According to r²SCAN+rVV10, Ca2La3YTe6 (C2/m) has a formation energy of -1.8 eV per atom.
According to r2SCAN, Pt2Zn3 (Fdd2) has a formation energy of -0.5 eV per atom.
At the r2SCAN level, Mg6Ni2Ga (Immm) shows a formation energy of -0.1 eV per atom.
At the r2SCAN level, Pd9Al2Te (P4/mmm) shows a formation energy of -0.5 eV per atom.
At the r²SCAN+rVV10 level, BaPbGeS4 (P21/m) shows a formation energy of -1.2 eV per atom.
According to r2SCAN, TiMnSi2 (Pbam) has a formation energy of -0.6 eV per atom.
According to r2SCAN, LaCoGe3 (I4mm) has a formation energy of -0.6 eV per atom.
At the r²SCAN+rVV10 level, K4CuP2S8 (P-1) shows a formation energy of -0.9 eV per atom.
At the r2SCAN level, Ni2Cu (Immm) shows a formation energy of 0.1 eV per atom.
At the r²SCAN+rVV10 level, Cs3TaSe4 (Pnma) shows a formation energy of -1.4 eV per atom.
At the r²SCAN+U level, NiAu2GaO4 (P-3m1) shows a formation energy of -1.1 eV per atom.
At the r2SCAN level, Mn4Co3Rh (I4/mmm) shows a formation energy of -0.2 eV per atom.
According to r²SCAN+U, SrBi4Cu3O12 (Im-3) has a formation energy of -1.2 eV per atom.
According to r2SCAN, LiMgPdSb (F-43m) has a formation energy of -0.6 eV per atom.
According to r2SCAN, Cu3F8 (P21/c) has a formation energy of -1.7 eV per atom.
At the r2SCAN level, CaLaSi2 (Cmcm) shows a formation energy of -0.7 eV per atom.
At the r²SCAN+rVV10 level, strontium astatide (P-3m1) shows a formation energy of -1.7 eV per atom.
According to r2SCAN, Ta4FeAl (P4/mcc) has a formation energy of -0.1 eV per atom.
At the r²SCAN+rVV10 level, KInP2S7 (C2) shows a formation energy of -0.6 eV per atom.
At the r²SCAN+rVV10 level, Tl3AlCl6 (Cmc21) shows a formation energy of -1.5 eV per atom.
At the r2SCAN level, Sr2ZnH6 (P-3m1) shows a formation energy of -0.4 eV per atom.
At the r2SCAN level, Mn2NiPt5 (Pbam) shows a formation energy of -0.5 eV per atom.
According to r²SCAN+rVV10, CsTl2PaBr8 (P2/m) has a formation energy of -1.4 eV per atom.
According to r2SCAN, Mn5B2As (I4/mcm) has a formation energy of -0.3 eV per atom.